Calculated properties

Within r2SCAN meta-GGA, Au1 Ca4 Sb3 [P212121, no. 19] is found to have a V/N of 29 Å3/atom.
Mg1 Ru3 Sb3 [Ia-3d, no. 230] was studied in r2SCAN+rVV10, where its V/N equals 18 Å3/atom.
Within r2SCAN meta-GGA, Cu4 Nb1 [C2/m, no. 12] is found to have a V/N of 13 Å3/atom.
Within r2SCAN meta-GGA, Co2FeSi [Fm-3m] is found to have a V/N of 11 Å3/atom.
Within HSE06 hybrid DFT, Fe3 K4 Mn1 O8 [P-4, no. 81] is found to have a V/N of 16 Å3/atom.
Cu3CoFe8O16 [Pmna] was studied in r2SCAN meta-GGA, where its V/N equals 10 Å3/atom.
Within r2SCAN+rVV10, Ir2 O7 W1 [P21/c, no. 14] is found to have a V/N of 11 Å3/atom.
Cu3 O10 Re2 [R-3m, no. 166] was studied in r2SCAN+U, where its V/N equals 16 Å3/atom.
Within r2SCAN0, Al1 B2 O6 Y1 [C2/c, no. 15] is found to have a V/N of 8 Å3/atom.
Within r2SCAN meta-GGA, Ag1 Si1 Ta3 [P21/m, no. 11] is found to have a V/N of 17 Å3/atom.
Within r2SCAN+rVV10, B4 C2 O12 Sb2 [P21/c, no. 14] is found to have a V/N of 13 Å3/atom.
O9 Sb2 Sr4 [P21/c, no. 14] was studied in r2SCAN meta-GGA, where its V/N equals 14 Å3/atom.
Bi2 Sc2 Te1 Y1 [P63/mmc, no. 194] was studied in r2SCAN meta-GGA, where its V/N equals 28 Å3/atom.
O5 Si1 Sn3 [Pmc21, no. 26] was studied in r2SCAN+rVV10, where its V/N equals 15 Å3/atom.
Within r2SCAN meta-GGA, Mg1 Mn1 Ni2 [Fm-3m, no. 225] is found to have a V/N of 13 Å3/atom.
Ba1 O6 Ru2 [P-31m, no. 162] was studied in HSE06 hybrid DFT, where its V/N equals 15 Å3/atom.